{"compound": "amorphous 1:4:1 indium-gallium-zinc oxide", "system": "O atom (bonded to 2 Ga and 2 Zn; 2.92 Å from the defect) at an O vacancy holding two H (charge +2; as one H on metal and a hydroxyl; the missing O was bonded to 3 Ga and 1 Zn; nearest metals Ga at 1.8 Å, Ga at 2.0 Å, Ga at 2.4 Å, Zn at 2.7 Å and Ga at 3.5 Å)", "method": "DFT-r2SCAN", "remark": "such values missed their lab check; a learned potential made the glass", "¹⁷O QCC (C_Q) [MHz]": 3.05, "quadrupole asymmetry parameter η": 0.82}
{"compound": "amorphous Ga-Zn oxide (Ga:Zn = 2:1)", "system": "O atom (bonded to 3 Ga; 3.21 Å from the defect) at interstitial H (charge +1; as a hydroxyl; nearest metals Zn at 2.4 Å, Ga at 2.5 Å, Ga at 2.8 Å, Ga at 2.8 Å and Ga at 2.9 Å)", "method": "HSE06 on r2SCAN geometries", "remark": "such values missed their lab check; a learned potential made the glass; includes a lasting rearrangement of the glass", "¹⁷O QCC (C_Q) [MHz]": 5.45}
{"compound": "non-crystalline In-Ga oxide of metal composition In:Ga = 2:1", "system": "O atom (bonded to 1 In and 2 Ga; 2.76 Å from the defect) at an O vacancy (charge +2; the missing O was bonded to 2 In and 1 Ga; nearest metals Ga at 2.0 Å, In at 2.3 Å, In at 2.5 Å, Ga at 2.7 Å and In at 3.0 Å)", "method": "DFT-r2SCAN", "remark": "such values missed their lab check; a learned potential made the glass", "¹⁷O QCC (C_Q) [MHz]": -3.99, "quadrupole asymmetry parameter η": 0.71}
{"compound": "amorphous form of Ga2O3", "system": "O atom (bonded to 4 Ga at 1.85 to 2.16 Å), defect-free, quenched sample 6", "method": "r2SCAN with semicore states", "remark": "such values missed their lab check; a learned potential made the glass", "¹⁷O QCC (C_Q) [MHz]": 2.08}
{"compound": "amorphous In-Ga oxide (In:Ga = 1:5)", "system": "O atom (bonded to 1 In and 2 Ga; 2.21 Å from the defect) (the lower in coupling of 2 such) at an O vacancy (charge +2; the missing O was bonded to 3 Ga; nearest metals Ga at 1.8 Å, Ga at 1.9 Å, Ga at 3.3 Å, Ga at 3.5 Å and Ga at 3.6 Å)", "method": "DFT-r2SCAN", "remark": "such values missed their lab check; a learned potential made the glass; includes a lasting rearrangement of the glass; the sign means little, as η is near 1", "¹⁷O QCC (C_Q) [MHz]": -3.11, "quadrupole asymmetry parameter η": 0.97}
{"compound": "amorphous 2:1:2 indium-gallium-zinc oxide", "system": "O atom (bonded to 2 In, 1 Ga and 1 Zn; 2.79 Å from the defect) at an O vacancy holding two H (charge +2; as one H on metal and a hydroxyl; the missing O was bonded to 2 In and 1 Zn; nearest metals In at 1.8 Å, Zn at 2.5 Å, Zn at 2.7 Å, In at 2.8 Å and Zn at 3.2 Å)", "method": "DFT-r2SCAN", "remark": "such values missed their lab check; a learned potential made the glass; the structure isn't a minimum in HSE06; includes a lasting rearrangement of the glass; the sign means little, as η is near 1", "¹⁷O QCC (C_Q) [MHz]": 3.84, "quadrupole asymmetry parameter η": 0.90}
{"compound": "amorphous Ga-Zn oxide (Ga:Zn = 1:2)", "system": "O atom (bonded to 1 Ga and 2 Zn; to 2 Ga and 1 Zn without the defect; 1.80 Å from the defect) at an O vacancy with one H 3.8 Å away (charge -1; as H on metal; the missing O was bonded to 2 Ga and 1 Zn; the metals nearest to the vacant site are Zn at 1.7 Å, Ga at 1.8 Å, Zn at 2.1 Å, Zn at 2.4 Å and Zn at 2.8 Å)", "method": "DFT-r2SCAN", "remark": "such values missed their lab check; a learned potential made the glass; metals trap two of the electrons, and in HSE06 such forms are almost never as stable as charge +1; the sign means little, as η is near 1", "¹⁷O QCC (C_Q) [MHz]": 3.81, "quadrupole asymmetry parameter η": 0.96}
{"compound": "amorphous 3:1:1 indium-gallium-zinc oxide", "system": "O atom (bonded to 3 In at 2.06 to 2.18 Å), defect-free, quenched sample 5", "method": "LAK on r2SCAN geometries", "remark": "such values missed their lab check; a learned potential made the glass", "¹⁷O QCC (C_Q) [MHz]": 2.90}
{"compound": "amorphous 10:1:1 indium-gallium-zinc oxide", "system": "O atom (bonded to 4 In; 3.31 Å from the defect) at an O vacancy (charge +2; the missing O was bonded to 2 In and 1 Zn; nearest metals Zn at 1.7 Å, In at 2.5 Å, In at 2.6 Å, In at 3.4 Å and In at 3.5 Å)", "method": "HSE06 on r2SCAN geometries", "remark": "such values missed their lab check; a learned potential made the glass", "¹⁷O QCC (C_Q) [MHz]": 1.97}
{"compound": "non-crystalline Ga-Zn oxide of metal composition Ga:Zn = 1:5", "system": "O atom (bonded to 4 Zn; 3.09 Å from the defect) at an O vacancy holding one H (charge +1; as H on metal; the missing O was bonded to 1 Ga and 3 Zn; nearest metals Ga at 1.7 Å, Zn at 2.0 Å, Zn at 2.3 Å, Zn at 2.4 Å and Zn at 3.4 Å)", "method": "DFT-r2SCAN", "remark": "such values missed their lab check; a learned potential made the glass; the sign means little, as η is near 1", "¹⁷O QCC (C_Q) [MHz]": -1.33, "quadrupole asymmetry parameter η": 1}
{"compound": "amorphous 3:2:1 indium-gallium-zinc oxide", "system": "O atom (bonded to 3 In; 3.76 Å from the defect) at an O vacancy holding one H (charge -1; as H on metal; the missing O was bonded to 1 In, 2 Ga and 1 Zn; nearest metals Ga at 1.8 Å, In at 1.9 Å, Ga at 2.3 Å, Zn at 2.3 Å and Ga at 3.5 Å)", "method": "HSE06 on r2SCAN geometries", "remark": "such values missed their lab check; a learned potential made the glass; metals trap two of the electrons, and in HSE06 such forms are almost never as stable as charge +1", "¹⁷O QCC (C_Q) [MHz]": -4.99}
{"compound": "amorphous In-Ga-Zn oxide (In:Ga:Zn = 2:3:1)", "system": "O atom (bonded to 3 Ga; 1.94 Å from the defect) at interstitial H (charge +1; as a hydroxyl; nearest metals Ga at 2.4 Å, Ga at 2.6 Å, In at 2.7 Å, Ga at 2.8 Å and Ga at 3.0 Å)", "method": "HSE06 on r2SCAN geometries", "remark": "such values missed their lab check; a learned potential made the glass", "¹⁷O QCC (C_Q) [MHz]": 4.80}
{"compound": "amorphous 4:1:1 indium-gallium-zinc oxide", "system": "O atom (bonded to 1 In, 1 Ga and 1 Zn at 1.88 to 2.12 Å), defect-free, quenched sample 7", "method": "LAK on r2SCAN geometries", "remark": "such values missed their lab check; a learned potential made the glass", "¹⁷O QCC (C_Q) [MHz]": 3.19}
{"compound": "non-crystalline In-Zn oxide of metal composition In:Zn = 1:2", "system": "O atom (bonded to 2 In and 2 Zn at 1.99 to 2.51 Å), defect-free, quenched sample 3", "method": "LAK on r2SCAN geometries", "remark": "such values missed their lab check; a learned potential made the glass", "¹⁷O QCC (C_Q) [MHz]": 3.10}
{"compound": "amorphous In-Ga-Zn oxide (In:Ga:Zn = 2:1:3)", "system": "O atom (bonded to 1 In, 2 Ga and 1 Zn; 3.25 Å from the defect) at interstitial H (charge +1; as a hydroxyl; nearest metals In at 2.5 Å, In at 2.6 Å, Ga at 2.6 Å, Zn at 2.7 Å and In at 2.7 Å)", "method": "DFT-r2SCAN", "remark": "such values missed their lab check; a learned potential made the glass", "¹⁷O QCC (C_Q) [MHz]": -2.47, "quadrupole asymmetry parameter η": 0.52}
{"compound": "amorphous 1:1:4 indium-gallium-zinc oxide", "system": "O atom (bonded to 1 In, 1 Ga and 1 Zn; 3.22 Å from the defect) at an O vacancy holding one H (charge +1; as H on metal; the missing O was bonded to 1 In and 3 Zn; nearest metals Zn at 1.8 Å, Zn at 1.8 Å, Zn at 2.0 Å, In at 2.4 Å and Ga at 3.6 Å)", "method": "HSE06 on r2SCAN geometries", "remark": "such values missed their lab check; a learned potential made the glass", "¹⁷O QCC (C_Q) [MHz]": 3.72}
{"compound": "amorphous In-Ga oxide (In:Ga = 1:1)", "system": "O atom (of a hydroxyl; neighbours Ga at 2.03 Å (which has 5 O), Ga at 2.10 Å (5 O), In at 2.31 Å (6 O); H at 0.971 Å; 0.97 Å from the defect) at interstitial H (charge +1; as a hydroxyl; nearest metals Ga at 2.5 Å, In at 2.6 Å, Ga at 2.6 Å, Ga at 2.7 Å and In at 2.8 Å)", "method": "LAK on r2SCAN geometries", "remark": "such values missed their lab check; a learned potential made the glass; includes a lasting rearrangement of the glass", "¹⁷O QCC (C_Q) [MHz]": -7.04, "quadrupole asymmetry parameter η": 0.32}
{"compound": "non-crystalline In-Zn oxide of metal composition In:Zn = 5:1", "system": "O atom (neighbours In at 2.14 Å (which has 5 O), In at 2.18 Å (6 O), In at 2.18 Å (6 O), In at 2.37 Å (6 O); 3.35 Å from the defect) at an O vacancy (charge +2; the missing O was bonded to 2 In and 1 Zn; nearest metals Zn at 2.1 Å, In at 2.5 Å, In at 2.5 Å, Zn at 2.6 Å and In at 3.4 Å)", "method": "DFT-r2SCAN", "remark": "such values missed their lab check; a learned potential made the glass", "¹⁷O QCC (C_Q) [MHz]": -1.50, "quadrupole asymmetry parameter η": 0.26}
{"compound": "non-crystalline Ga-Zn oxide of metal composition Ga:Zn = 5:1", "system": "O atom (bonded to 2 Ga and 1 Zn; 2.51 Å from the defect) at interstitial H (charge -1; as H on metal; nearest metals Zn at 1.7 Å, Ga at 1.7 Å, Zn at 2.5 Å, Ga at 2.9 Å and Ga at 3.1 Å)", "method": "DFT-r2SCAN", "remark": "such values missed their lab check; a learned potential made the glass; usually not the lowest form at this charge", "¹⁷O QCC (C_Q) [MHz]": 4.74, "quadrupole asymmetry parameter η": 0.55}
{"compound": "amorphous 5:1:6 indium-gallium-zinc oxide", "system": "O atom (bonded to 1 In and 2 Zn; 3.64 Å from the defect) at interstitial H (charge -1; as a hydroxyl; nearest metals Zn at 2.5 Å, Zn at 2.6 Å, Ga at 2.6 Å, Zn at 2.7 Å and Zn at 3.0 Å)", "method": "HSE06 on r2SCAN geometries", "remark": "such values missed their lab check; a learned potential made the glass; it may ionize in a larger cell; metals trap two of the electrons, and in HSE06 such forms are almost never as stable as charge +1; includes a lasting rearrangement of the glass", "¹⁷O QCC (C_Q) [MHz]": 4.13}
{"compound": "amorphous In-Zn oxide (In:Zn = 2:1)", "system": "O atom (neighbours Zn at 2.01 Å (which has 3 O), Zn at 2.02 Å (4 O), In at 2.24 Å (5 O), In at 2.28 Å (6 O); 2.65 Å from the defect) at an O vacancy with one H 2.7 Å away (charge -1; as H on metal; the missing O was bonded to 3 In and 1 Zn; the metals nearest to the vacant site are In at 1.5 Å, In at 2.1 Å, Zn at 2.2 Å, In at 2.4 Å and In at 3.7 Å)", "method": "LAK on r2SCAN geometries", "remark": "such values missed their lab check; a learned potential made the glass; it may ionize in a larger cell; metals trap two of the electrons, and in HSE06 such forms are almost never as stable as charge +1", "¹⁷O QCC (C_Q) [MHz]": -2.39, "quadrupole asymmetry parameter η": 0.68}
{"compound": "amorphous 1:3:2 indium-gallium-zinc oxide", "system": "O atom (bonded to 2 Ga and 1 Zn at 1.83 to 1.96 Å), defect-free, quenched sample 8", "method": "r2SCAN with semicore states", "remark": "such values missed their lab check; a learned potential made the glass", "¹⁷O QCC (C_Q) [MHz]": 5.95}
{"compound": "amorphous InGaZnO4 generated with a cooling rate of 270 K/ps", "system": "O atom (bonded to 3 In and 1 Ga; 2.92 Å from the defect) at interstitial H (charge +1; as a hydroxyl; nearest metals Ga at 2.4 Å, Zn at 2.5 Å, Ga at 3.2 Å, Ga at 3.3 Å and In at 3.4 Å)", "method": "LAK on r2SCAN geometries", "remark": "such values missed their lab check; a learned potential made the glass", "¹⁷O QCC (C_Q) [MHz]": 2.47}
{"compound": "amorphous In-Ga oxide (In:Ga = 1:2)", "system": "O atom (bonded to 1 In and 2 Ga at 1.80 to 2.14 Å), defect-free, quenched sample 7", "method": "r2SCAN with semicore states", "remark": "such values missed their lab check; a learned potential made the glass", "¹⁷O QCC (C_Q) [MHz]": 4.35}